Crystal  Case  Method  Remark  Phonon thermal conductivity at 300 K with defect-induced force-constant changes but no mass difference [W m-1 K-1]
3C-SiC  Ni_Si, 1E20 defects/cc, defect charge +2, free-carrier scattering off  HSE06 (partly with r2SCAN force constants) + T-matrix and Boltzmann transport  the same calculation in r2SCAN missed its lab check on dopants that give free carriers; the defect's scattering is probably a little low; may not be converged in the phonon mesh; from a small supercell, whose images affect the defect strongly  329